* GaPtRuTi (I$\bar{4}$m2): r2SCAN interband ε2 (3 eV) 29, interband ε2 (5 eV) 8.2
* YLaB$_{12}$ (Fm$\bar{3}$m): r2SCAN interband ε2 (0.5 eV) 1.8, interband ε2 (0.75 eV) 0.65, interband ε2 (1 eV) 0.41, interband ε2 (1.25 eV) 0.28, interband ε2 (1.5 eV) 0.23, interband ε2 (2 eV) 0.88
* Zr8Ta (I4/mmm): r2SCAN interband ε2 (0.5 eV) 44, interband ε2 (0.75 eV) 35, interband ε2 (1 eV) 25, interband ε2 (1.25 eV) 26, interband ε2 (1.5 eV) 28, interband ε2 (2 eV) 17
* Ba2Pt6SnAs (C2/m): r2SCAN interband ε2 (3 eV) 10, interband ε2 (5 eV) 5.5
* SnZn$_2$Rh$_5$La$_2$ (P4/mbm): r2SCAN interband ε2 (3 eV) 13, interband ε2 (5 eV) 10
* SrAcGa3 (Cmcm): r2SCAN interband ε2 (3 eV) 14, interband ε2 (5 eV) 6.4
* Nb$_2$CuSe$_4$ (P3m1): r2SCAN+rVV10 interband ε2 (3 eV) 10, interband ε2 (5 eV) 12
* AuIr$_2$Mg$_6$ (P$\bar{3}$m1): r2SCAN interband ε2 (0.5 eV) 57, interband ε2 (0.75 eV) 65, interband ε2 (1 eV) 42, interband ε2 (1.25 eV) 25, interband ε2 (1.5 eV) 17, interband ε2 (2 eV) 15
* Al$_4$Pd$_4$Sr$_3$ (Immm): r2SCAN interband ε2 (3 eV) 8.3, interband ε2 (5 eV) 4.1
* ordered ScRh$_2$Ge$_{0.5}$Si$_{0.5}$ (Amm2): r2SCAN interband ε2 (3 eV) 13, interband ε2 (5 eV) 12
* Nb2W3B2 (C2/m): r2SCAN interband ε2 (3 eV) 20, interband ε2 (5 eV) 16
* AuAg$_2$Cu (P4/nmm): r2SCAN interband ε2 (3 eV) 5.1, interband ε2 (5 eV) 4.4